Formula & System & Functional & Remark & Result \\
\hline
gaseous WH2 & name: tungsten dihydride & ωB97M-V//ωB97X-D3(BJ) & - & ΔE for cation relaxation from the neutral equilibrium structure to a rearranged structure -0.26 eV \\
gaseous MoO2Cl2(py) & name: dichlorodioxo(pyridine)molybdenum & ωB97M-V//ωB97X-D3(BJ) & - & ΔE for cation relaxation from the neutral equilibrium structure to a rearranged structure -1.27 eV; energy change on structural relaxation of the anion after vertical electron attachment -0.52 eV \\
gaseous MoMe(CO)3 & name: tricarbonyl(methyl)molybdenum & ωB97M-V//ωB97X-D3(BJ) & - & change in cation energy upon geometry optimization from the neutral structure -0.72 eV; energy change on structural relaxation of the anion after vertical electron attachment -0.33 eV \\
gaseous Hf(tBu)Cl3 & name: (tert-butyl)trichlorohafnium & ωB97M-V//ωB97X-D3(BJ) & - & change in cation energy upon geometry optimization from the neutral structure -0.77 eV; energy change on structural relaxation of the anion after vertical electron attachment -0.58 eV \\
gaseous Sn(NMe2)3 & name: tris(dimethylamido)tin & ωB97M-V//ωB97X-D3(BJ) & - & change in cation energy upon geometry optimization from the neutral structure -0.62 eV; energy change on structural relaxation of the anion after vertical electron attachment -0.67 eV \\
gaseous BiS & name: bismuth monosulfide & ωB97M-V//ωB97X-D3(BJ) & - & change in cation energy upon geometry optimization from the neutral structure -0.06 eV; energy change on structural relaxation of the anion after vertical electron attachment -0.13 eV \\
gaseous B(CH2tBu)Cl2 & name: dichloro(neopentyl)borane & ωB97M-V//ωB97X-D3(BJ) & - & change in cation energy upon geometry optimization from the neutral structure -0.76 eV \\
gaseous InCl(OiPr) & name: chloro(isopropoxo)indium & ωB97M-V//ωB97X-D3(BJ) & the ion is at best metastable & change in cation energy upon geometry optimization from the neutral structure -0.99 eV \\
gaseous ScCl2(OiPr) & name: dichloro(isopropoxo)scandium & ωB97M-V//ωB97X-D3(BJ) & - & change in cation energy upon geometry optimization from the neutral structure -0.75 eV; energy change on structural relaxation of the anion after vertical electron attachment -0.26 eV \\
gaseous SeEtCl & name: chloro(ethyl)selenium & ωB97M-V//ωB97X-D3(BJ) & - & change in cation energy upon geometry optimization from the neutral structure -0.09 eV; energy change on structural relaxation of the anion after vertical electron attachment -1.42 eV \\
gaseous NS & name: nitrogen monosulfide & ωB97M-V//ωB97X-D3(BJ) & - & change in cation energy upon geometry optimization from the neutral structure -0.16 eV; energy change on structural relaxation of the anion after vertical electron attachment -0.19 eV \\
gaseous 2-C4F6 & name: hexafluoro-2-butyne & ωB97M-V//ωB97X-D3(BJ) & - & change in cation energy upon geometry optimization from the neutral structure -0.42 eV \\
gaseous Sn(dmamp) & name: (1-dimethylamino-2-methyl-2-propoxo)tin & ωB97M-V//ωB97X-D3(BJ) & - & change in cation energy upon geometry optimization from the neutral structure -0.16 eV \\
gaseous NH2OH & name: hydroxylamine & ωB97M-V//ωB97X-D3(BJ) & - & change in cation energy upon geometry optimization from the neutral structure -1.53 eV \\
gaseous TeH(NHMe) & name: hydrido(methylamido)tellurium & ωB97M-V//ωB97X-D3(BJ) & - & change in cation energy upon geometry optimization from the neutral structure -0.71 eV \\
gaseous Ru(C6H6)(cod) & name: (benzene)(1,5-cyclooctadiene)ruthenium & ωB97M-V//ωB97X-D3(BJ) & - & change in cation energy upon geometry optimization from the neutral structure -0.71 eV \\
gaseous Ga(OAc)2 & name: bis(acetato)gallium & ωB97M-V//ωB97X-D3(BJ) & - & change in cation energy upon geometry optimization from the neutral structure -1.70 eV; energy change on anion relaxation after vertical electron attachment (with structural rearrangement) -1.07 eV \\
gaseous IrCp(CO)(NH3) & name: ammine(carbonyl)(cyclopentadienyl)iridium & ωB97M-V//ωB97X-D3(BJ) & - & change in cation energy upon geometry optimization from the neutral structure -0.23 eV \\
gaseous Mg(SH)2 & name: bis(sulfanyl)magnesium & ωB97M-V//ωB97X-D3(BJ) & - & change in cation energy upon geometry optimization from the neutral structure -0.40 eV; energy change on structural relaxation of the anion after vertical electron attachment -0.54 eV \\
gaseous HfBr3 & name: hafnium tribromide & ωB97M-V//ωB97X-D3(BJ) & - & change in cation energy upon geometry optimization from the neutral structure -0.21 eV; energy change on structural relaxation of the anion after vertical electron attachment -0.04 eV \\
gaseous AlMe3(OMe2) & name: (dimethyl ether)trimethylaluminium & ωB97M-V//ωB97X-D3(BJ) & - & change in cation energy upon geometry optimization from the neutral structure -1.05 eV \\
gaseous MoO2F2 & name: difluorodioxomolybdenum & ωB97M-V//ωB97X-D3(BJ) & - & change in cation energy upon geometry optimization from the neutral structure -0.34 eV; energy change on structural relaxation of the anion after vertical electron attachment -0.94 eV \\
gaseous S(OH)(OiPr) & name: hydroxo(isopropoxo)sulfur & ωB97M-V//ωB97X-D3(BJ) & - & change in cation energy upon geometry optimization from the neutral structure -0.64 eV \\
gaseous Mo(OEt) & name: ethoxomolybdenum & ωB97M-V//ωB97X-D3(BJ) & - & change in cation energy upon geometry optimization from the neutral structure -0.16 eV; energy change on structural relaxation of the anion after vertical electron attachment -0.05 eV \\
gaseous SnMe2(CF3) & name: dimethyl(trifluoromethyl)tin & ωB97M-V//ωB97X-D3(BJ) & - & change in cation energy upon geometry optimization from the neutral structure -0.99 eV; energy change on structural relaxation of the anion after vertical electron attachment -0.65 eV \\
gaseous BiF & name: bismuth monofluoride & ωB97M-V//ωB97X-D3(BJ) & - & change in cation energy upon geometry optimization from the neutral structure -0.07 eV; energy change on structural relaxation of the anion after vertical electron attachment -0.07 eV \\
gaseous AsH2(OEt) & name: ethoxyarsine & ωB97M-V//ωB97X-D3(BJ) & - & change in cation energy upon geometry optimization from the neutral structure -1.09 eV \\
gaseous Mo(OAc)2 & name: bis(acetato)molybdenum & ωB97M-V//ωB97X-D3(BJ) & - & change in cation energy upon geometry optimization from the neutral structure -0.69 eV \\
gaseous SiMe3(CH2Ph) & name: (benzyl)trimethylsilane & ωB97M-V//ωB97X-D3(BJ) & - & change in cation energy upon geometry optimization from the neutral structure -0.40 eV \\
gaseous GeCl3(OSiMe3) & name: trichloro(trimethylsiloxy)germane & ωB97M-V//ωB97X-D3(BJ) & - & change in cation energy upon geometry optimization from the neutral structure -0.96 eV; energy change on structural relaxation of the anion after vertical electron attachment -1.53 eV \\
gaseous c-C4H3F5 & name: 1,1,2,2,3-pentafluorocyclobutane & ωB97M-V//ωB97X-D3(BJ) & - & change in cation energy upon geometry optimization from the neutral structure -1.31 eV \\
gaseous SiH2(nBu) & name: butyldihydridosilicon & ωB97M-V//ωB97X-D3(BJ) & - & change in cation energy upon geometry optimization from the neutral structure -1.28 eV; energy change on structural relaxation of the anion after vertical electron attachment -0.60 eV \\